Computed values

Ti(NMe2)4 adsorbed on W(110), with half a layer of O in threefold hollows (2×1), coverage 0.88 per nm², intact
functional: r2SCAN+rVV10
remark: at best metastable, as a reacted form is lower in r2SCAN+rVV10
shortest bond from adsorbate Ti to surface O: 2.07 Å
shortest bond from adsorbate N to surface W: 2.35 Å
largest change in Ti-N bond length on adsorption: 0.323 Å
largest change in C-N bond length on adsorption: 0.033 Å
largest change in C-H bond length on adsorption: -0.012 Å